DFT results

## hcp Tm (P6$_{3}$/mmc, hexagonal), (0001)-plane biaxial strain: -3%
PBE results
largest atomic spin magnetic moment: 1.211 Bohr magnetons
measured: unstrained Tm (hexagonal, P63/mmc): ordered moment = 7 μB (for Tm, neutron diffraction)